First-principles data

| crystal | space group | experiment | method | remark | result |
|---|---|---|---|---|---|
| Hf₂Ir | I4/mcm, tetragonal | - | PBE | - | density of states within about 0.4 eV of the Fermi energy 0.928 states/eV per atom |
| AgPd₃ | Pm-3m, cubic | - | PBE | - | density of states within about 0.4 eV of the Fermi energy 0.972 states/eV per atom |
| A15 Nb₃Pb | Pm-3n, cubic | - | r2SCAN | doubtful | density of states within about 0.4 eV of the Fermi energy 0.969 states/eV per atom |
| Cu3Au-type Pt₃Zn | - | - | rSCAN | - | density of states within about 0.4 eV of the Fermi energy 0.736 states/eV per atom |
| LaScP2 | P4/mmm | - | WC | - | density of states within about 0.4 eV of the Fermi energy 0.189 states/eV per atom |
| Al₃In | I4/mmm, tetragonal | - | PBEsol | - | density of states within about 0.4 eV of the Fermi energy 0.421 states/eV per atom; highest Γ-point phonon frequency of the simulation cell 240.1 cm^-1; ΔE_mix vs. I4/mmm In and I4/mmm Al 136.6 meV/atom |
| NbMo₂B₆ | R-3m, rhombohedral | - | r2SCAN | - | density of states within about 0.4 eV of the Fermi energy 0.353 states/eV per atom; mixing enthalpy with respect to P6/mmm NbB₂ and P6/mmm MoB₂ -15.44 meV/atom |
| beta-CoAl | - | - | LDA | doubtful | density of states within about 0.4 eV of the Fermi energy 0.401 states/eV per atom |
| Si4GeC3 | P-43m | - | r2SCAN | doubtful | density of states within about 0.4 eV of the Fermi energy 0.078 states/eV per atom |
| Sc₂SeN | P4/mmm, tetragonal | - | LDA | doubtful | density of states within about 0.4 eV of the Fermi energy 0.301 states/eV per atom |
| W | - | shear modulus = 161 GPa (polycrystal, 293 K), Young's modulus = 407 GPa (bcc, 298 K), C11 = 501 GPa (cubic, single crystal, 293 K), C12 = 200 GPa (single crystal, 298 K), C44 = 151 GPa (bcc, single crystal, 298 K) | PBE | - | density of states within about 0.4 eV of the Fermi energy 0.474 states/eV per atom; Voigt–Reuss–Hill shear modulus 148.4 GPa; modulus of elasticity (Hill average) 383.2 GPa; second-order elastic constant C11 513.9 GPa; second-order elastic constant C12 202.2 GPa; second-order elastic constant C44 143.6 GPa |
| Hf3ScN4 | Pm-3m | - | PBEsol | doubtful | density of states within about 0.4 eV of the Fermi energy 0.255 states/eV per atom |